Relaxed structures from a DFT study of interstitial Pd in InAl3P4 (P-43m)

They can include metastable forms and reference structures, such as a clean host or a free molecule. Learned potentials proposed many of the starting structures, and made any amorphous part.

A periodic cell (Al18In6P24Pd, charge +2), relaxed in DD-RSH-CAM with forces of up to 0.11 eV/Å left:
49
Lattice="-5.5794 -5.5794 5.5794 -5.5794 5.5794 5.5794 -5.5794 0 -11.1589" pbc="T T T"
P -7.07 1.449 -7.048
Al -8.558 -2.603 -5.609
In -5.586 0.052 -5.589
Al -8.428 2.733 -5.588
P -9.727 -4.135 -4.124
P -7.052 -1.387 -4.123
P -9.779 1.459 -4.102
P -12.64 4.086 -4.07
Al -11.209 -2.802 -2.792
Al -5.452 -2.651 -2.764
Al -2.756 0.027 -2.8
Al -8.386 0.057 -2.798
Al -5.565 2.735 -2.792
Al -11.204 2.761 -2.712
P -7.029 -4.116 -1.607
P -9.663 -1.504 -1.551
P -4.062 -1.386 -1.407
P -7.048 1.456 -1.449
P -9.765 4.077 -1.394
P -12.718 1.48 -1.277
Al -8.374 -2.802 -0.061
In -11.076 -0.18 -0.038
In -5.597 0.016 0.014
Al -8.369 2.776 0
P -9.669 -4.121 1.433
P -12.632 -1.556 1.443
P -7.057 -1.482 1.409
Pd -12.679 1.507 1.435
P -4.139 1.472 1.448
P -7.052 4.144 1.42
P -9.732 1.454 1.454
Al -5.627 -2.801 2.769
Al -14.032 -0.186 2.797
Al -8.383 -0.041 2.769
Al -2.814 0.02 2.764
Al -5.61 2.784 2.76
P -9.69 -1.498 4.087
P -4.237 -1.369 4.058
P -7.092 1.466 4.081
P -4.168 4.072 4.137
P -7.026 -4.117 4.153
In -11.108 -0.048 5.535
Al -8.378 -2.79 5.593
In -5.672 0.031 5.588
Al -8.366 2.777 5.594
In -5.612 5.512 5.583
P -9.718 1.455 7.044
P -7.076 -1.441 7.072
Al -8.435 -0.037 8.435

A periodic cell (Al18In6P24Pd), relaxed in HSE06:
49
Lattice="-5.5794 -5.5794 5.5794 -5.5794 5.5794 5.5794 -5.5794 0 -11.1589" pbc="T T T"
P -9.693 -1.455 -7.024
P -7.049 1.442 -7.027
Al -8.372 -2.786 -5.565
In -5.577 -0.003 -5.578
Al -8.375 2.784 -5.573
P -9.711 -4.138 -4.133
P -7.047 -1.437 -4.121
P -9.719 1.46 -4.121
Al -11.203 -2.826 -2.821
Al -5.626 -2.761 -2.763
Al -8.382 0.013 -2.788
Al -2.779 0 -2.802
Al -11.166 2.797 -2.79
P -15.273 -1.459 -1.459
P -9.753 -1.5 -1.508
P -4.111 -1.46 -1.469
P -12.631 1.468 -1.463
P -6.99 1.5 -1.501
P -9.709 4.122 -1.455
P -7.045 -4.126 -1.446
Al -8.369 -2.783 -0.001
In -11.216 0.003 -0.007
Pd -8.365 -0.012 0.009
In -5.514 0.003 -0.001
Al -8.368 2.792 -0.002
P -9.694 -4.127 1.444
P -7.025 4.125 1.447
P -12.625 -1.458 1.462
P -6.978 -1.502 1.5
P -1.46 -1.455 1.451
P -9.75 1.505 1.496
P -4.104 1.472 1.46
Al -11.116 -2.763 2.757
Al -5.531 -2.826 2.816
Al -13.957 0.002 2.795
Al -8.355 0.012 2.779
Al -2.791 -0.005 2.789
Al -5.574 2.796 2.785
P -7.027 -4.136 4.125
P -9.686 -1.442 4.11
P -7.021 1.459 4.116
Al -8.363 -2.785 5.561
In -11.155 -0.005 5.566
In -5.578 0 5.574
Al -8.361 2.786 5.569
In -5.578 5.562 5.572
P -7.041 -1.453 7.019
P -9.689 1.442 7.019
Al -8.367 -0.004 8.362

A periodic cell (Al18In6P24Pd), relaxed in DD-RSH-CAM:
49
Lattice="-5.5794 -5.5794 5.5794 -5.5794 5.5794 5.5794 -5.5794 0 -11.1589" pbc="T T T"
P -9.696 -1.453 -7.026
P -7.05 1.439 -7.023
Al -8.375 -2.784 -5.565
In -5.576 -0.004 -5.575
Al -8.374 2.787 -5.572
In -11.157 5.569 -5.579
P -9.706 -4.132 -4.122
P -7.05 -1.441 -4.118
P -9.713 1.464 -4.116
Al -11.206 -2.824 -2.814
Al -5.626 -2.764 -2.765
Al -8.379 0.012 -2.784
Al -2.779 -0.001 -2.807
Al -11.166 2.797 -2.791
P -15.275 -1.456 -1.455
P -9.746 -1.498 -1.508
P -4.11 -1.462 -1.473
P -12.635 1.474 -1.466
P -6.993 1.498 -1.497
P -9.709 4.117 -1.454
P -7.049 -4.123 -1.45
Al -8.366 -2.778 -0.002
In -11.213 0.004 -0.016
Pd -8.364 -0.013 0.009
In -5.522 0 0.001
Al -8.369 2.785 -0.002
P -9.691 -4.121 1.442
P -7.026 4.119 1.446
P -12.618 -1.462 1.465
P -6.985 -1.502 1.502
P -1.463 -1.457 1.451
P -9.749 1.501 1.493
P -4.106 1.471 1.456
Al -11.112 -2.768 2.764
Al -5.53 -2.826 2.811
Al -13.955 -0.004 2.797
Al -8.357 0.011 2.775
Al -2.792 -0.005 2.789
Al -5.571 2.798 2.784
P -7.029 -4.134 4.12
P -9.686 -1.44 4.111
P -7.023 1.461 4.108
Al -8.362 -2.784 5.56
In -11.16 -0.003 5.564
In -5.577 0.01 5.575
Al -8.361 2.784 5.566
P -7.039 -1.452 7.017
P -9.686 1.439 7.018
Al -8.366 -0.007 8.362

A periodic cell (Al18In6P24Pd, charge +1, atomic moments summing to 0.6 μB), relaxed in r2SCAN with forces of up to 0.17 eV/Å left:
49
Lattice="-5.5794 -5.5794 5.5794 -5.5794 5.5794 5.5794 -5.5794 0 -11.1589" pbc="T T T"
P -7.063 -1.472 -9.658
Al -8.393 0.006 -8.342
P -7.042 1.436 -7.011
Al -8.352 -2.753 -5.585
In -11.153 -0.004 -5.569
In -5.564 -0.009 -5.572
Al -8.371 2.749 -5.557
P -7.018 -1.452 -4.115
P -9.704 1.445 -4.109
P -9.701 -4.029 -4.047
Al -5.577 -2.787 -2.776
Al -8.358 -0.007 -2.787
Al -2.8 -0.007 -2.777
Al -11.128 2.799 -2.788
Al -11.245 -2.755 -2.746
Al -5.537 2.736 -2.745
P -9.691 -1.48 -1.471
P -12.587 1.463 -1.462
P -7.027 -4.121 -1.442
P -4.125 -1.454 -1.438
P -7.034 1.441 -1.437
P -9.694 4.111 -1.439
Al -8.365 -2.795 0.011
In -0.139 -0.063 -0.041
In -11.085 -0.003 0.01
In -5.586 -0.011 0.021
Al -8.358 2.784 0.011
Pd -14.139 -0.061 0.184
P -9.69 -4.137 1.458
P -12.547 -1.497 1.491
P -7.048 -1.451 1.47
P -9.688 1.467 1.478
P -4.137 1.459 1.478
P -7.046 4.136 1.467
Al -5.593 -2.778 2.798
Al -13.932 -0.025 2.843
Al -8.377 -0.005 2.808
Al -5.656 2.752 2.783
P -7.062 -4.098 4.134
P -9.707 -1.456 4.142
P -4.136 -1.458 4.131
P -4.113 4.082 4.08
P -7.058 1.445 4.161
Al -8.393 -2.778 5.609
In -11.16 -0.008 5.59
Al -8.393 2.785 5.602
P -7.051 -1.438 7.035
P -9.732 1.461 7.053
Al -8.373 0.02 8.349
